tantalum silicide (TaSi) in P-6m2, No. 187
functional: SCAN
D(E) averaged from about 0.2 eV below to about 0.2 eV above EF: 0.376 states/eV per atom
Fermi velocity averaged over the Fermi surface: 7.149 10⁵ m/s

NiCo2Cd3 in P4/mmm, on the lattice of NiCo2Al3
functional: PBEsol
D(E) averaged from about 0.2 eV below to about 0.2 eV above EF: 0.955 states/eV per atom
DOS spin polarization near EF: -38.18 %
highest spin magnetic moment among all atomic sites: 0.219 μ_B

barium copper cadmium sulfide (Ba2Cu2Cd2S5) in C2/m, No. 12, +1% uniaxial strain along [001]
functional: PBEsol
remark: doubtful
mean clamped-ion dielectric constant: 7.300
directionally averaged long-wavelength refractive index: 2.702

Ti2CuAl8 intermetallic in P4/mmm, No. 123
functional: HSE06
D(E) averaged from about 0.4 eV below to about 0.4 eV above EF: 0.385 states/eV per atom